Computed values

rhombohedral Au4Zn (space group R-3m); vdW-DF2; density of states within about 0.2 eV of the Fermi level 0.300 states/eV per atom
gamma-Nb4N3 (space group I4/mmm), Ce-on-Nb substitution (Ce_Nb) (4-fold site), dopant: Ce, 5%; MS-B86bl; density of states within about 0.4 eV of the Fermi level 0.459 states/eV per atom
double perovskite Ca2AlNbO6, neutral vacancy on the Nb sublattice (V_Nb), supercell of 40 atoms; HSE06; calculated widest gap near the Fermi level 2.340 eV; calculated gap between filled and empty levels 0.312 eV; net spin moment of the cell 5 μB; largest spin moment on one atom 0.712 μB
rhombohedral CrS2 (space group R3m), Cl-on-S substitution (Cl_S) (site 1 of 2), 1-in-32 replacement; rVV10; lattice constant a 3.093 Å; lattice constant c 18.20 Å; mean distance from the doped site to its 3 nearest neighbours 2.420 Å; change in volume per atom 0.570 %
monoclinic GaI2 (space group C2/m), neutral Cu at an interstitial site (Cu_i), supercell of 24 atoms; HSE06+D3(BJ); calculated widest gap near the Fermi level 1.030 eV; calculated gap between filled and empty levels 0.000 eV
orthorhombic FeCo3Pd3 (100) surface (space group Imm2), 6.6 Å thick layer; EAM (force field); surface energy 1.9 J/m2
Mn2Fe3Co2, (110)-oriented film, around 11 Å in thickness, indices relative to the ordered structure's axes, outermost Co exchanged for Pt; HSE06 (remark: doubtful); work function 4.7 eV
tetragonal Hf5CoZn4 (space group P4/mmm); v2-sregTM; density of states within about 0.2 eV of the Fermi level 0.467 states/eV per atom
B11 TiAg (space group P4/nmm), Ni substituting for Ag, 25% Ni; r2SCAN; mean distance from the doped site to its 12 nearest neighbours 2.853 Å; change in volume per atom -6.455 %
hexagonal Ti4C3Bi (space group P63/mmc), Hf-on-Ti substitution (Hf_Ti) (6-fold site), dopant: Hf, 12.5%; PBEsol; density of states within about 0.4 eV of the Fermi level 0.473 states/eV per atom
Ag3BiSe4 (space group C2/m), S substituting for Se (next to 4 Ag and 2 Bi), 1 in 16; PET-MAD-S 1.6 (machine-learned potential); substitution energy 0.0 eV
tetragonal Ru2IrCuAl2 (space group P4/mmm); LDA; density of states within about 0.2 eV of the Fermi level 0.995 states/eV per atom
cubic Ni2GeO4 (space group Fd-3m), Rh-on-Ge substitution (Rh_Ge), 1-in-4 replacement; HSE06 (remark: doubtful: it includes the strain energy of another functional's geometry); substitution energy 5.4 eV
tetragonal Y2IrRh (space group P4/mmm), neutral Ir antisite on the Rh site (Ir_Rh), supercell of 32 atoms; HSE06; density of states within about 0.4 eV of the Fermi level 0.331 states/eV per atom
hexagonal Ti2SnN (space group P63/mmc), neutral vacancy on the N sublattice (V_N), 32-atom supercell, referenced to the pure elements; SCAN+rVV10 (remark: doubtful: it includes the strain energy of another functional's geometry); formation energy 4.2 eV
orthorhombic SrLa3Ti4O12 (space group Pmm2), Cl-on-O substitution (Cl_O) (site 2 of 6), 1-in-24 replacement; PBEsol; substitution energy 4.9 eV